Cd3ZnS3Se in R3m, on the lattice of Pb3ZnS3Se by BEEF-vdW -> theoretical VBM–CBM gap 0.28 eV
Cu₇Au₃ in No. 12, under uniaxial strain of +2.4% in the [100] direction, other dimensions fixed by HSE -> theoretical VBM–CBM gap 0.00 eV
C₄H₆Cl₁₀Si₄ in No. 2 by HSE06+D3 -> theoretical VBM–CBM gap 6.46 eV
RuN3O3Br in P63mc by rVV10 -> theoretical VBM–CBM gap 0.97 eV